phonons alone in r2SCAN, at 300 K predicts that lithium palladium hydride (Li3PdH3) (#123) has a mean free path of conduction electrons at 300 K with the r2SCAN meta-GGA of 35.3 nm.
phonons alone in r2SCAN, at 300 K predicts that magnesium rhodium hydride (MgRhH2) (#123) has a mean free path of conduction electrons at 300 K with the r2SCAN meta-GGA of 21.3 nm.
phonons alone in r2SCAN, at 300 K predicts that KRh2P2 (I4/mmm) has a mean free path of conduction electrons at 300 K with the r2SCAN meta-GGA of 12.7 nm.
phonons alone in r2SCAN, at 300 K gives calcium thallium nitride (Ca7Tl3N2) (#65) a mean free path of conduction electrons at 300 K with the r2SCAN meta-GGA of 6.5 nm.
phonons alone in r2SCAN, at 300 K predicts that Nb3N4 (I-4m2) has a mean free path of conduction electrons at 300 K with the r2SCAN meta-GGA of 2.3 nm.
phonons alone in r2SCAN, at 300 K predicts that lutetium thorium phosphide (LuThP2) (#123) has a mean free path of conduction electrons at 300 K with the r2SCAN meta-GGA of 12.8 nm.
phonons alone in r2SCAN, at 300 K gives ScSiH (#63) a mean free path of conduction electrons at 300 K with the r2SCAN meta-GGA of 13.8 nm.
phonons alone in r2SCAN, at 300 K predicts that KBaCu2Sb2 (P-3m1) has a mean free path of conduction electrons at 300 K with the r2SCAN meta-GGA of 19.0 nm.
phonons alone in r2SCAN, at 300 K gives magnesium rhodium silicide (MgRh2Si) (#225) a mean free path of conduction electrons at 300 K with the r2SCAN meta-GGA of 38.6 nm.
phonons alone in r2SCAN, at 300 K gives Ca3PdPt2Cd3 intermetallic (#189) a mean free path of conduction electrons at 300 K with the r2SCAN meta-GGA of 17.7 nm.
phonons alone in r2SCAN, at 300 K predicts that molybdenum nickel phosphide (MoNiP2) (#194) has a mean free path of conduction electrons at 300 K with the r2SCAN meta-GGA of 11.7 nm.
phonons alone in r2SCAN, at 300 K predicts that palladium thallium phosphide (Pd5TlP) (#123) has a mean free path of conduction electrons at 300 K with the r2SCAN meta-GGA of 26.2 nm.